DFT results

crystal	symmetry	case	theory	result
ZnGa$_2$TiN$_4$	P$\bar{4}$2m	-	DD-r²SCANH with spin-orbit coupling	excess of the smallest direct bandgap over the fundamental bandgap at the DD-r2SCANH level 0.21 eV
Sr3Mg5Hg6Te2	R-3m	-	r²SCAN+rVV10	enthalpy of formation -0.7 eV atom⁻¹
Mo$_2$Ir$_2$C	R$\bar{3}$m	-	r2SCAN meta-GGA	magnetic moment 0.0 μB/atom
CuS	P$\bar{6}$m2	wavelength: 633, thickness: 200	GGA-PBEsol	minimum ħω_p over polarizations 1.54 eV; ratio of the two largest principal plasma energies (smaller/larger) 1; photon-energy span of the optically clear window above the lowest-lying plasmon mode 0.38 eV; reflectivity at 633 nm 19 %; Q$_{LSP}$ (−ε′/ε″) at 633 nm 0.00; lightness in CIE L*a*b* colour space 59
Sr$_2$AgAu	Amm2	-	r2SCAN meta-GGA	magnetic moment 0.0 μB/atom
Ba$_2$Ca$_2$TlBi	P4mm	-	r²SCAN with spin-orbit coupling	r²SCAN bandgap E$_g$ with SOC 0.00 eV; non-trivial energy gap calculated with r2SCAN 0.00 eV
Al$_3$BS$_6$	C2	-	r2SCAN meta-GGA	ρ 2.44 g cm⁻³; E$_{coh}$ 4.44 eV atom⁻¹
SrPt$_2$Al$_2$	I4/mmm	-	r2SCAN meta-GGA	width of the spectral range with hyperbolic behavior 0.00 eV; chroma √(a*² + b*²) 13; lightness in CIE L*a*b* colour space 88; a* -3; b* component in CIE L*a*b* color space 12; minimum ħω_p over polarizations 4.24 eV